Relaxed structures from a DFT study of the reaction O-H* + O-Ga(OH)2* → (O)2Ga(OH)* + H2O (condensation; following O-H* + GaMe3 → O-GaMe2* + CH4 and then O-GaMe2* + H2O → O-GaMe(OH)* + CH4 and then O-GaMe(OH)* + H2O → O-Ga(OH)2* + CH4; the grafted Ga is bonded to one O and one OH of the surface) on hydroxylated α-Al2O3(0001), with 15.3 bridging OH per nm²

They can include metastable forms, forms that only their symmetry keeps from distorting, and reference structures, such as a clean host or a free molecule. Many lattices were held, and may come from another functional. Learned potentials proposed many of the starting structures, and made any amorphous part.

A slab (49 Al, 1 Ga, 22 H and 86 O atoms), relaxed in r2SCAN+rVV10 with the first 35 atoms held:
158
Lattice="12.5758 0 0 -6.2879 10.891 0 0 0 22.5" pbc="T T F"
Al 0.001 0 6
Al 8.085 1.556 6
Al 3.594 3.112 6
Al -0.897 4.668 6
Al 7.187 6.224 6
Al 2.696 7.78 6
Al -1.796 9.335 6
O 11.002 0.59 6.137
O 1.299 1.069 6.137
O 3.871 1.453 6.137
O 6.511 2.146 6.137
O 9.383 2.625 6.137
O -0.621 3.009 6.137
O 2.019 3.702 6.137
O 4.892 4.181 6.137
O 7.464 4.565 6.137
O -2.472 5.258 6.137
O 0.401 5.737 6.137
O 2.972 6.121 6.137
O 5.612 6.814 6.137
O -4.091 7.293 6.137
O -1.519 7.677 6.137
O 1.121 8.369 6.137
O 3.994 8.848 6.137
O 6.565 9.233 6.137
O -3.37 9.925 6.137
O -0.498 10.404 6.137
O 2.074 10.788 6.137
Al 5.39 1.038 7.002
Al 0.899 2.594 7.002
Al 8.984 4.149 7.002
Al 4.492 5.705 7.002
Al 0.001 7.261 7.002
Al -4.49 8.817 7.002
Al 3.594 10.373 7.002
Al 2.695 0.518 7.28
Al 10.78 2.073 7.279
Al 6.29 3.631 7.278
Al 1.798 5.188 7.278
Al -2.695 6.743 7.277
Al 5.39 8.299 7.28
Al 0.9 9.854 7.278
O 4.275 0.068 8.281
O 6.787 0.559 8.276
O 9.599 0.931 8.276
O -0.212 1.622 8.277
O 2.297 2.12 8.284
O 5.108 2.489 8.281
O 7.868 3.177 8.279
O 10.378 3.67 8.272
O 0.62 4.045 8.281
O 3.38 4.731 8.28
O 5.889 5.223 8.278
O 8.699 5.598 8.276
O -1.117 6.29 8.273
O 1.398 6.783 8.277
O 4.208 7.152 8.278
O 6.972 7.846 8.277
O -3.094 8.339 8.275
O -0.284 8.712 8.277
O 2.478 9.401 8.278
O 4.991 9.893 8.276
O -4.773 10.269 8.278
Al 8.089 1.551 9.15
Al 3.599 3.112 9.147
Al -0.905 4.665 9.143
Al 7.188 6.224 9.148
Al 0.001 -0.001 9.152
Al 2.697 7.781 9.159
Al -1.799 9.334 9.151
Al 5.39 1.033 9.607
Al 0.897 2.595 9.611
Al 8.979 4.147 9.607
Al 4.494 5.708 9.604
Al -0.008 7.271 9.599
Al -4.495 8.817 9.609
Al 3.593 10.367 9.61
O -0.632 3.229 10.442
O 0.193 5.636 10.44
O 8.36 0.119 10.457
O 11.189 0.477 10.459
O 1.117 0.968 10.467
O 3.865 1.675 10.46
O 6.697 2.029 10.461
O 9.195 2.517 10.462
O 2.22 3.608 10.486
O 4.7 4.078 10.484
O 7.46 4.787 10.461
O -2.291 5.14 10.464
O 2.971 6.326 10.456
O 5.803 6.702 10.455
O 8.303 7.184 10.459
O -1.523 7.9 10.457
O 1.306 8.245 10.466
O 3.801 8.734 10.459
O 6.564 9.459 10.459
O -3.185 9.81 10.465
O -0.683 10.295 10.463
Al 1.747 5.22 11.326
Al 2.695 0.506 11.391
Al 10.781 2.069 11.381
Al 6.304 3.621 11.379
Al -2.689 6.734 11.385
Al 5.387 8.301 11.391
Al 0.907 9.844 11.382
Al 12.554 0.018 11.723
Al 8.065 1.57 11.72
Al 3.58 3.098 11.714
Al -0.917 4.674 11.715
Al 7.167 6.252 11.71
Al 2.669 7.776 11.748
Al -1.812 9.348 11.719
O 5.13 2.638 12.549
O 0.648 4.199 12.506
O 4.242 7.34 12.541
O 6.943 0.436 12.608
H 4.828 0.59 12.643
O 9.607 1.1 12.559
O -0.421 1.544 12.617
O 2.45 2.006 12.611
H 0.332 2.162 12.627
O 7.66 3.098 12.621
O -2.036 3.549 12.608
H 8.414 3.713 12.65
H 4.199 5.133 12.613
O 6.019 5.117 12.589
O 8.7 5.762 12.563
O -1.313 6.198 12.617
O 1.633 6.595 12.644
H -0.552 6.806 12.649
O 6.77 7.767 12.616
O -2.935 8.213 12.606
H 7.522 8.384 12.645
O -0.269 8.867 12.56
O 2.266 9.315 12.62
O 5.132 9.787 12.593
H 3.037 9.909 12.648
O -4.765 10.437 12.564
O -2.218 10.87 12.623
O 3.341 4.65 12.742
H 7.355 0.138 13.425
H -1.643 3.261 13.437
H 6.366 4.866 13.45
H -2.535 7.928 13.432
H 9.785 1.337 13.47
H 2.8 1.735 13.464
H 5.318 2.833 13.468
H 0.735 4.262 13.479
H 8.859 6.033 13.468
H 4.417 7.446 13.485
H -0.092 9.128 13.464
H 5.448 9.492 13.45
H -4.604 10.67 13.478
Ga 2.449 5.783 14.058
O 1.43 4.607 15.034
O 3.639 6.698 15.081
H 0.868 5.041 15.681
H 3.688 6.348 15.974

A slab (49 Al, 1 Ga, 22 H and 86 O atoms), relaxed in r2SCAN+rVV10 with the first 35 atoms held:
158
Lattice="12.5758 0 0 -6.2879 10.891 0 0 0 22.5" pbc="T T F"
Al 0.001 0 6
Al 8.085 1.556 6
Al 3.594 3.112 6
Al -0.897 4.668 6
Al 7.187 6.224 6
Al 2.696 7.78 6
Al -1.796 9.335 6
O 11.002 0.59 6.137
O 1.299 1.069 6.137
O 3.871 1.453 6.137
O 6.511 2.146 6.137
O 9.383 2.625 6.137
O -0.621 3.009 6.137
O 2.019 3.702 6.137
O 4.892 4.181 6.137
O 7.464 4.565 6.137
O -2.472 5.258 6.137
O 0.401 5.737 6.137
O 2.972 6.121 6.137
O 5.612 6.814 6.137
O -4.091 7.293 6.137
O -1.519 7.677 6.137
O 1.121 8.369 6.137
O 3.994 8.848 6.137
O 6.565 9.233 6.137
O -3.37 9.925 6.137
O -0.498 10.404 6.137
O 2.074 10.788 6.137
Al 5.39 1.038 7.002
Al 0.899 2.594 7.002
Al 8.984 4.149 7.002
Al 4.492 5.705 7.002
Al 0.001 7.261 7.002
Al -4.49 8.817 7.002
Al 3.594 10.373 7.002
Al 2.694 0.517 7.28
Al 10.779 2.073 7.28
Al 6.291 3.631 7.277
Al 1.797 5.191 7.277
Al -2.694 6.743 7.278
Al 5.39 8.298 7.279
Al 0.9 9.854 7.279
O 4.273 0.071 8.284
O 6.785 0.56 8.277
O 9.6 0.932 8.277
O -0.213 1.621 8.281
O 2.295 2.117 8.285
O 5.106 2.488 8.282
O 7.871 3.175 8.28
O 10.384 3.667 8.278
O 0.617 4.042 8.282
O 3.379 4.73 8.275
O 5.891 5.221 8.276
O 8.703 5.596 8.278
O -1.118 6.292 8.273
O 1.397 6.785 8.273
O 4.211 7.154 8.271
O 6.975 7.844 8.277
O -3.094 8.34 8.275
O -0.286 8.715 8.276
O 2.478 9.403 8.276
O 4.991 9.893 8.274
O -4.775 10.269 8.28
Al 3.597 3.116 9.14
Al -0.903 4.671 9.147
Al 7.193 6.22 9.149
Al 8.088 1.551 9.152
Al 2.699 7.783 9.159
Al -1.8 9.334 9.154
Al 6.285 10.885 9.151
Al 5.389 1.036 9.61
Al 0.896 2.59 9.604
Al 8.985 4.145 9.612
Al 4.502 5.712 9.597
Al -0.007 7.278 9.6
Al -4.495 8.808 9.609
Al 3.588 10.364 9.612
O 0.197 5.636 10.434
O 2.976 6.337 10.426
O 5.813 6.696 10.446
O 8.357 0.124 10.456
O 11.187 0.472 10.465
O 1.106 0.965 10.476
O 3.855 1.681 10.47
O 6.693 2.035 10.465
O 9.201 2.516 10.468
O -0.61 3.219 10.472
O 2.208 3.609 10.482
O 4.701 4.078 10.474
O 7.465 4.782 10.462
O -2.278 5.13 10.468
O 8.312 7.179 10.461
O -1.523 7.904 10.458
O 1.306 8.256 10.458
O 3.801 8.735 10.455
O 6.559 9.447 10.458
O -3.189 9.81 10.464
O -0.691 10.3 10.467
Al 1.774 5.259 11.302
Al 2.684 0.505 11.373
Al 10.784 2.062 11.393
Al 6.302 3.625 11.391
Al -2.674 6.73 11.389
Al 5.38 8.272 11.399
Al 0.904 9.85 11.387
Al 8.064 1.573 11.723
Al 3.589 3.123 11.698
Al -0.887 4.667 11.724
Al 7.178 6.241 11.712
Al -1.818 9.359 11.727
Al 6.245 10.857 11.721
Al 2.667 7.789 11.755
O 4.233 7.322 12.515
O -4.764 10.449 12.55
O 4.041 0.008 12.616
O 6.931 0.447 12.6
H 4.805 0.612 12.647
O 9.605 1.102 12.562
O 2.383 2.071 12.615
O 5.106 2.647 12.564
O 7.656 3.095 12.624
H 1.084 3.411 12.65
O -1.996 3.538 12.616
O 0.703 4.298 12.585
O 6.018 5.117 12.576
H 4.088 5.212 12.615
O 8.717 5.755 12.562
O -1.289 6.194 12.609
O 1.599 6.624 12.604
H -0.522 6.796 12.644
O 6.778 7.754 12.614
O -2.93 8.213 12.614
H 7.536 8.362 12.634
O -0.276 8.884 12.558
O 2.261 9.327 12.619
O 5.118 9.749 12.591
O -0.452 1.464 12.665
H 8.396 3.727 12.66
O 3.266 4.667 12.683
H 3.031 9.921 12.651
H 0.395 1.913 12.754
H 7.309 0.155 13.434
H -2.53 7.927 13.441
H 9.776 1.321 13.479
H 2.726 1.794 13.471
H 5.291 2.866 13.479
H -1.634 3.265 13.463
H 6.292 4.914 13.474
H 8.87 6.009 13.473
H 4.336 7.294 13.482
H -0.066 9.061 13.476
H 5.398 9.442 13.457
H -4.559 10.548 13.479
Ga 2.216 5.697 14.066
O 3.646 6.478 14.915
H 0.446 4.566 14.959
O 1.261 4.885 15.358
H 3.527 6.477 15.868

A slab (49 Al, 1 Ga, 22 H and 86 O atoms), relaxed in r2SCAN+rVV10 with the first 35 atoms held:
158
Lattice="12.5758 0 0 -6.2879 10.891 0 0 0 22.5" pbc="T T F"
Al 0.001 0 6
Al 8.085 1.556 6
Al 3.594 3.112 6
Al -0.897 4.668 6
Al 7.187 6.224 6
Al 2.696 7.78 6
Al -1.796 9.335 6
O 11.002 0.59 6.137
O 1.299 1.069 6.137
O 3.871 1.453 6.137
O 6.511 2.146 6.137
O 9.383 2.625 6.137
O -0.621 3.009 6.137
O 2.019 3.702 6.137
O 4.892 4.181 6.137
O 7.464 4.565 6.137
O -2.472 5.258 6.137
O 0.401 5.737 6.137
O 2.972 6.121 6.137
O 5.612 6.814 6.137
O -4.091 7.293 6.137
O -1.519 7.677 6.137
O 1.121 8.369 6.137
O 3.994 8.848 6.137
O 6.565 9.233 6.137
O -3.37 9.925 6.137
O -0.498 10.404 6.137
O 2.074 10.788 6.137
Al 5.39 1.038 7.002
Al 0.899 2.594 7.002
Al 8.984 4.149 7.002
Al 4.492 5.705 7.002
Al 0.001 7.261 7.002
Al -4.49 8.817 7.002
Al 3.594 10.373 7.002
Al 2.696 0.517 7.279
Al 10.778 2.072 7.281
Al 6.291 3.629 7.277
Al 1.796 5.19 7.276
Al -2.694 6.744 7.279
Al 5.391 8.298 7.278
Al 0.898 9.855 7.281
O 4.271 0.071 8.281
O 6.785 0.562 8.277
O 9.599 0.933 8.28
O -0.216 1.623 8.285
O 2.294 2.117 8.281
O 5.105 2.488 8.278
O 7.872 3.176 8.282
O 10.386 3.665 8.283
O 0.612 4.039 8.278
O 3.376 4.733 8.274
O 5.893 5.225 8.274
O 8.705 5.595 8.279
O -1.114 6.289 8.276
O 1.397 6.782 8.276
O 4.213 7.157 8.268
O 6.975 7.843 8.279
O -3.095 8.339 8.274
O -0.287 8.712 8.275
O 2.48 9.406 8.276
O 4.991 9.894 8.274
O -4.776 10.268 8.277
Al 3.596 3.114 9.137
Al -0.9 4.671 9.143
Al 7.197 6.219 9.15
Al 6.285 10.884 9.148
Al 8.085 1.552 9.16
Al 2.698 7.788 9.151
Al -1.798 9.334 9.156
Al 5.384 1.037 9.611
Al 0.893 2.587 9.601
Al 8.984 4.142 9.615
Al 4.507 5.712 9.59
Al -0.008 7.272 9.611
Al -4.49 8.809 9.608
Al 3.583 10.372 9.613
O 4.701 4.076 10.45
O 0.211 5.61 10.446
O 2.993 6.365 10.416
O 8.354 0.126 10.461
O 11.186 0.471 10.468
O 1.105 0.961 10.472
O 3.848 1.691 10.468
O 6.687 2.037 10.468
O 9.2 2.517 10.476
O -0.6 3.218 10.502
O 2.179 3.609 10.473
O 7.463 4.783 10.461
O -2.279 5.134 10.468
O 5.808 6.697 10.452
O 8.305 7.18 10.468
O -1.534 7.892 10.453
O 1.307 8.266 10.452
O 3.811 8.742 10.46
O 6.561 9.446 10.457
O -3.189 9.808 10.46
O -0.697 10.302 10.457
Al 1.826 5.276 11.286
Al 2.69 0.506 11.367
Al 10.778 2.054 11.407
Al 6.288 3.625 11.392
Al -2.689 6.734 11.405
Al 5.386 8.275 11.386
Al 0.89 9.853 11.408
Al 8.053 1.564 11.738
Al 3.575 3.154 11.692
Al -0.908 4.661 11.708
Al 7.163 6.233 11.713
Al 2.676 7.811 11.746
Al -1.8 9.354 11.729
Al 6.249 10.86 11.713
O -1.299 6.188 12.549
O 1.55 6.679 12.544
O 4.226 7.295 12.538
O -4.764 10.449 12.55
O 4.039 0.011 12.604
O 6.901 0.446 12.582
O 9.601 1.094 12.571
O 2.361 2.088 12.617
O 5.079 2.67 12.575
O 7.648 3.092 12.629
O -2.003 3.529 12.622
O 3.145 4.682 12.566
O 6.024 5.108 12.589
O 8.69 5.761 12.58
O 6.768 7.754 12.619
H -0.041 7.99 12.634
O -2.937 8.223 12.613
H 7.527 8.362 12.629
O -0.27 8.934 12.599
O 2.284 9.337 12.613
O 5.129 9.742 12.597
H 3.035 9.955 12.635
H 4.808 0.608 12.651
O -0.442 1.465 12.663
H 0.409 1.917 12.705
H 8.392 3.718 12.662
H 3.883 5.314 12.655
H 1.126 3.466 12.814
O 0.653 4.321 12.758
H 7.142 0.083 13.439
H 6.375 4.849 13.446
H 5.476 9.459 13.447
H 9.755 1.316 13.49
H 2.738 1.814 13.461
H 5.226 2.947 13.48
H -1.638 3.279 13.476
H 8.806 6.049 13.487
H -1.154 6.247 13.518
H 4.379 7.429 13.474
H -2.572 8.043 13.484
H -4.559 10.593 13.473
Ga 1.371 5.673 14.041
O -0.23 6.027 14.927
O 2.646 5.317 15.272
H -0.135 6.714 15.592
H 2.259 5.357 16.152

A slab (49 Al, 1 Ga, 22 H and 86 O atoms), relaxed in r2SCAN+rVV10 with the first 35 atoms held:
158
Lattice="12.5758 0 0 -6.2879 10.891 0 0 0 22.5" pbc="T T F"
Al 0.001 0 6
Al 8.085 1.556 6
Al 3.594 3.112 6
Al -0.897 4.668 6
Al 7.187 6.224 6
Al 2.696 7.78 6
Al -1.796 9.335 6
O 11.002 0.59 6.137
O 1.299 1.069 6.137
O 3.871 1.453 6.137
O 6.511 2.146 6.137
O 9.383 2.625 6.137
O -0.621 3.009 6.137
O 2.019 3.702 6.137
O 4.892 4.181 6.137
O 7.464 4.565 6.137
O -2.472 5.258 6.137
O 0.401 5.737 6.137
O 2.972 6.121 6.137
O 5.612 6.814 6.137
O -4.091 7.293 6.137
O -1.519 7.677 6.137
O 1.121 8.369 6.137
O 3.994 8.848 6.137
O 6.565 9.233 6.137
O -3.37 9.925 6.137
O -0.498 10.404 6.137
O 2.074 10.788 6.137
Al 5.39 1.038 7.002
Al 0.899 2.594 7.002
Al 8.984 4.149 7.002
Al 4.492 5.705 7.002
Al 0.001 7.261 7.002
Al -4.49 8.817 7.002
Al 3.594 10.373 7.002
Al 2.696 0.521 7.278
Al 10.781 2.072 7.278
Al 6.287 3.631 7.28
Al 1.8 5.187 7.281
Al -2.695 6.743 7.276
Al 5.388 8.298 7.28
Al 0.9 9.854 7.279
O 4.276 0.066 8.276
O 6.789 0.559 8.276
O 9.601 0.934 8.275
O -0.213 1.621 8.275
O 2.298 2.115 8.277
O 5.107 2.487 8.277
O 7.87 3.18 8.282
O 10.378 3.677 8.279
O 0.618 4.044 8.274
O 3.378 4.734 8.279
O 5.89 5.224 8.275
O 8.701 5.601 8.284
O -1.119 6.289 8.28
O 1.394 6.779 8.281
O 4.206 7.153 8.279
O 6.972 7.846 8.278
O -3.091 8.335 8.278
O -0.287 8.707 8.275
O 2.481 9.402 8.275
O 4.993 9.894 8.274
O -4.772 10.266 8.277
Al 0.002 0 9.149
Al 8.089 1.554 9.149
Al -0.89 4.668 9.129
Al 7.179 6.222 9.143
Al -1.793 9.336 9.138
Al 3.594 3.113 9.157
Al 2.694 7.778 9.163
Al 5.389 1.04 9.607
Al 0.912 2.592 9.61
Al 8.979 4.15 9.61
Al 4.474 5.705 9.617
Al 0.008 7.254 9.613
Al -4.497 8.825 9.601
Al 3.595 10.365 9.604
O -0.638 3.211 10.432
O 1.303 8.276 10.444
O 8.368 0.129 10.452
O 11.189 0.471 10.459
O 1.118 0.957 10.46
O 3.871 1.674 10.457
O 6.698 2.033 10.465
O 9.197 2.522 10.465
O 2.204 3.594 10.469
O 4.711 4.073 10.459
O 7.47 4.793 10.473
O -2.3 5.149 10.5
O 0.186 5.624 10.473
O 2.959 6.342 10.471
O 5.798 6.7 10.457
O 8.295 7.196 10.462
O -1.514 7.878 10.479
O 3.805 8.74 10.46
O 6.564 9.455 10.458
O -3.177 9.803 10.457
O -0.678 10.29 10.453
Al 2.707 0.513 11.389
Al 10.773 2.048 11.378
Al 6.285 3.626 11.392
Al -2.722 6.76 11.36
Al 5.381 8.299 11.388
Al 0.926 9.857 11.365
Al 1.796 5.2 11.472
Al -0.01 0.017 11.718
Al 8.06 1.575 11.72
Al 3.568 3.134 11.721
Al -0.884 4.607 11.659
Al 7.147 6.239 11.704
Al 2.664 7.777 11.743
Al -1.804 9.349 11.693
O 4.23 7.322 12.545
O 6.942 0.43 12.598
H 4.823 0.604 12.644
O 9.603 1.099 12.56
O -0.42 1.541 12.611
O 2.45 1.984 12.593
H 0.327 2.168 12.644
O 5.116 2.647 12.559
O 7.659 3.091 12.63
O -2.031 3.546 12.619
O 0.614 4.197 12.56
O 3.178 4.635 12.632
O 6.048 5.107 12.61
O 8.69 5.842 12.646
O 1.551 6.69 12.599
O 6.771 7.768 12.616
O -2.876 8.207 12.629
H 7.499 8.414 12.622
O -0.249 8.887 12.582
O 2.282 9.326 12.61
O 5.143 9.784 12.597
H 3.047 9.927 12.635
O -4.757 10.417 12.558
O -2.202 10.859 12.611
H 8.423 3.69 12.685
H 3.901 5.281 12.686
O -1.328 6.106 12.716
H 7.342 0.139 13.423
H -1.583 3.227 13.411
H 6.452 4.824 13.435
H -1.925 5.709 13.37
H 8.624 6.414 13.419
H -0.276 9.324 13.446
H 5.496 9.501 13.444
H 9.773 1.346 13.47
H 2.798 1.742 13.455
H 5.272 2.903 13.469
H 0.656 4.495 13.501
H 4.368 7.492 13.477
H -2.466 8.09 13.501
H -4.579 10.659 13.468
Ga 0.155 6.948 13.709
O 0.353 5.473 14.886
O -0.758 8.064 14.872
H 1.243 5.432 15.248
H -0.739 7.649 15.741

A slab (49 Al, 1 Ga, 22 H and 86 O atoms), relaxed in r2SCAN+rVV10 with the first 35 atoms held:
158
Lattice="12.5758 0 0 -6.2879 10.891 0 0 0 22.5" pbc="T T F"
Al 0.001 0 6
Al 8.085 1.556 6
Al 3.594 3.112 6
Al -0.897 4.668 6
Al 7.187 6.224 6
Al 2.696 7.78 6
Al -1.796 9.335 6
O 11.002 0.59 6.137
O 1.299 1.069 6.137
O 3.871 1.453 6.137
O 6.511 2.146 6.137
O 9.383 2.625 6.137
O -0.621 3.009 6.137
O 2.019 3.702 6.137
O 4.892 4.181 6.137
O 7.464 4.565 6.137
O -2.472 5.258 6.137
O 0.401 5.737 6.137
O 2.972 6.121 6.137
O 5.612 6.814 6.137
O -4.091 7.293 6.137
O -1.519 7.677 6.137
O 1.121 8.369 6.137
O 3.994 8.848 6.137
O 6.565 9.233 6.137
O -3.37 9.925 6.137
O -0.498 10.404 6.137
O 2.074 10.788 6.137
Al 5.39 1.038 7.002
Al 0.899 2.594 7.002
Al 8.984 4.149 7.002
Al 4.492 5.705 7.002
Al 0.001 7.261 7.002
Al -4.49 8.817 7.002
Al 3.594 10.373 7.002
Al 2.695 0.518 7.28
Al 10.78 2.073 7.279
Al 6.29 3.631 7.277
Al 1.797 5.189 7.279
Al -2.695 6.743 7.277
Al 5.39 8.299 7.28
Al 0.9 9.854 7.278
O 4.276 0.068 8.281
O 6.787 0.558 8.276
O 9.599 0.931 8.276
O -0.212 1.622 8.277
O 2.297 2.12 8.284
O 5.108 2.489 8.281
O 7.869 3.176 8.279
O 10.378 3.67 8.271
O 0.62 4.044 8.282
O 3.379 4.731 8.281
O 5.888 5.223 8.278
O 8.698 5.598 8.276
O -1.117 6.29 8.273
O 1.398 6.783 8.276
O 4.208 7.153 8.277
O 6.971 7.847 8.277
O -3.094 8.339 8.275
O -0.284 8.712 8.277
O 2.478 9.401 8.278
O 4.991 9.894 8.276
O -4.773 10.269 8.278
Al 8.089 1.552 9.15
Al 3.6 3.112 9.148
Al -0.905 4.665 9.143
Al 7.188 6.224 9.148
Al 2.697 7.781 9.158
Al -1.799 9.333 9.151
Al -6.287 10.89 9.151
Al 5.392 1.032 9.607
Al 0.897 2.596 9.612
Al 8.978 4.147 9.607
Al 4.494 5.709 9.604
Al -0.008 7.271 9.599
Al -4.495 8.816 9.608
Al 3.593 10.368 9.61
O -0.631 3.229 10.444
O 0.195 5.636 10.44
O 8.361 0.119 10.459
O 11.19 0.477 10.461
O 1.117 0.969 10.468
O 3.866 1.675 10.46
O 6.698 2.029 10.46
O 9.195 2.517 10.462
O 2.218 3.605 10.492
O 4.699 4.077 10.484
O 7.459 4.787 10.46
O -2.291 5.14 10.46
O 2.971 6.326 10.455
O 5.803 6.703 10.453
O 8.302 7.184 10.458
O -1.524 7.9 10.454
O 1.307 8.246 10.464
O 3.801 8.735 10.458
O 6.565 9.46 10.459
O -3.185 9.81 10.465
O -0.683 10.294 10.464
Al 1.748 5.22 11.33
Al 2.696 0.506 11.385
Al 10.781 2.07 11.384
Al 6.303 3.621 11.378
Al -2.69 6.733 11.383
Al 5.388 8.301 11.39
Al 0.907 9.844 11.383
Al 12.555 0.02 11.723
Al 8.066 1.571 11.719
Al 3.58 3.098 11.716
Al -0.918 4.674 11.714
Al 7.166 6.251 11.711
Al 2.67 7.778 11.744
Al -1.813 9.344 11.72
O 5.131 2.638 12.547
O 0.645 4.202 12.515
O 4.242 7.343 12.538
O 6.94 0.438 12.606
H 4.84 0.581 12.634
O 9.606 1.1 12.562
O -0.42 1.544 12.62
O 2.463 2 12.628
H 0.327 2.168 12.633
O 7.658 3.097 12.621
O -2.04 3.55 12.603
H 4.196 5.133 12.611
O 6.012 5.118 12.583
O 8.7 5.76 12.56
O -1.317 6.198 12.61
O 1.631 6.602 12.642
O 6.771 7.767 12.615
O -2.936 8.212 12.606
H 7.526 8.38 12.644
O -0.267 8.864 12.554
O 2.266 9.314 12.623
O 5.136 9.788 12.595
O -4.762 10.438 12.562
O -2.214 10.87 12.622
H 8.409 3.716 12.651
O 3.335 4.653 12.737
H -0.556 6.803 12.653
H 3.036 9.911 12.65
H 7.342 0.139 13.427
H 2.878 1.678 13.434
H -1.66 3.285 13.446
H -2.542 7.922 13.433
H 5.463 9.483 13.446
H 9.782 1.347 13.47
H 5.346 2.814 13.463
H 0.703 4.303 13.486
H 6.332 4.886 13.46
H 8.867 6.014 13.468
H 4.406 7.437 13.486
H -0.08 9.079 13.468
H -4.606 10.678 13.475
Ga 2.445 5.798 14.058
O 1.228 4.857 15.052
O 3.77 6.541 15.06
H 1.639 4.28 15.702
H 3.484 6.723 15.959

A slab (49 Al, 1 Ga, 22 H and 86 O atoms), relaxed in r2SCAN+rVV10 with the first 35 atoms held:
158
Lattice="12.5758 0 0 -6.2879 10.891 0 0 0 22.5" pbc="T T F"
Al 0.001 0 6
Al 8.085 1.556 6
Al 3.594 3.112 6
Al -0.897 4.668 6
Al 7.187 6.224 6
Al 2.696 7.78 6
Al -1.796 9.335 6
O 11.002 0.59 6.137
O 1.299 1.069 6.137
O 3.871 1.453 6.137
O 6.511 2.146 6.137
O 9.383 2.625 6.137
O -0.621 3.009 6.137
O 2.019 3.702 6.137
O 4.892 4.181 6.137
O 7.464 4.565 6.137
O -2.472 5.258 6.137
O 0.401 5.737 6.137
O 2.972 6.121 6.137
O 5.612 6.814 6.137
O -4.091 7.293 6.137
O -1.519 7.677 6.137
O 1.121 8.369 6.137
O 3.994 8.848 6.137
O 6.565 9.233 6.137
O -3.37 9.925 6.137
O -0.498 10.404 6.137
O 2.074 10.788 6.137
Al 5.39 1.038 7.002
Al 0.899 2.594 7.002
Al 8.984 4.149 7.002
Al 4.492 5.705 7.002
Al 0.001 7.261 7.002
Al -4.49 8.817 7.002
Al 3.594 10.373 7.002
Al 2.695 0.517 7.281
Al 10.778 2.072 7.28
Al 6.29 3.63 7.277
Al 1.798 5.191 7.277
Al -2.694 6.744 7.278
Al 5.389 8.299 7.279
Al 0.899 9.854 7.28
O 4.272 0.069 8.285
O 6.783 0.559 8.279
O 9.597 0.934 8.278
O -0.216 1.626 8.287
O 2.294 2.117 8.284
O 5.105 2.485 8.278
O 7.871 3.175 8.28
O 10.386 3.664 8.28
O 0.613 4.04 8.28
O 3.376 4.73 8.274
O 5.891 5.223 8.273
O 8.703 5.595 8.274
O -1.111 6.29 8.278
O 1.397 6.782 8.277
O 4.213 7.156 8.269
O 6.972 7.845 8.276
O -3.095 8.34 8.272
O -0.286 8.713 8.273
O 2.48 9.406 8.274
O 4.991 9.897 8.274
O -4.777 10.27 8.28
Al 3.597 3.114 9.141
Al -0.897 4.669 9.141
Al 7.191 6.22 9.145
Al 8.084 1.55 9.156
Al 2.702 7.79 9.16
Al -1.797 9.331 9.152
Al 6.282 10.887 9.156
Al 5.385 1.035 9.613
Al 0.894 2.59 9.606
Al 8.979 4.14 9.606
Al 4.504 5.709 9.595
Al 0.007 7.27 9.605
Al -4.501 8.818 9.605
Al 3.585 10.37 9.613
O 4.698 4.069 10.449
O 2.989 6.355 10.418
O 8.307 7.183 10.447
O -1.525 7.899 10.447
O 1.312 8.267 10.446
O 8.354 0.127 10.46
O 11.182 0.476 10.468
O 1.1 0.963 10.474
O 3.848 1.683 10.471
O 6.687 2.038 10.467
O 9.198 2.518 10.47
O -0.6 3.227 10.506
O 2.179 3.607 10.483
O 7.465 4.786 10.457
O -2.283 5.136 10.451
O 0.218 5.607 10.46
O 5.808 6.693 10.455
O 3.803 8.746 10.459
O 6.553 9.45 10.457
O -3.192 9.81 10.464
O -0.694 10.297 10.471
Al 1.845 5.265 11.316
Al 2.675 0.511 11.375
Al 10.778 2.062 11.4
Al 6.284 3.637 11.388
Al -2.697 6.743 11.362
Al 5.378 8.273 11.404
Al 0.904 9.845 11.393
Al 8.054 1.574 11.727
Al 3.578 3.134 11.701
Al -0.927 4.679 11.701
Al 7.186 6.245 11.708
Al -1.825 9.368 11.729
Al 6.234 10.855 11.729
Al 2.689 7.794 11.763
O 3.17 4.659 12.535
O 1.55 6.658 12.53
H -0.623 6.944 12.461
O -0.284 8.875 12.547
O -4.772 10.445 12.548
O 4.035 0.014 12.617
O 6.921 0.444 12.596
O 9.601 1.109 12.57
O -0.437 1.492 12.65
H 0.423 1.934 12.645
O 2.366 2.063 12.625
O 5.096 2.66 12.57
O 7.647 3.101 12.625
O -2.035 3.558 12.607
O 6.039 5.133 12.587
O 8.727 5.762 12.551
O -1.287 6.235 12.559
O 4.235 7.362 12.592
O 6.794 7.764 12.599
O -2.929 8.216 12.611
H 7.546 8.378 12.614
O 2.261 9.324 12.623
O 5.103 9.745 12.59
H 4.801 0.616 12.651
H 8.397 3.721 12.652
H 4.416 6.412 12.667
H 3.026 9.925 12.662
O 0.538 4.383 12.866
H 1.027 3.56 13.037
H 7.257 0.14 13.443
H 6.387 4.883 13.447
H -2.523 7.932 13.438
H 5.34 9.374 13.444
H 9.763 1.325 13.489
H 2.735 1.749 13.458
H 5.279 2.912 13.476
H -1.662 3.303 13.455
H 3.051 4.729 13.502
H 8.887 6.039 13.455
H -0.082 8.861 13.486
H -4.574 10.545 13.479
Ga 0.988 5.913 14.067
O 2.235 4.963 15.042
O -0.126 6.922 15.076
H 2.672 5.494 15.715
H 0.046 6.791 16.014
